First-principles data

We ran HSE06 on a La dopant on a Hg site in ordered Hg₀.₅Cd₀.₅Te (No. 156) and found that its transition level above valence band (+1/0) is 0.61 eV and its transition level below conduction band (+1/0) is 0.00 eV.
When a (101̄)-oriented surface of magnesium cadmium sulfide (Mg₅CdS₆) (No. 12) (Mg₅CdS₆ termination above Mg₅CdS₆, from the bulk band edges) is calculated with HSE06, the ionization potential is 5.7 eV.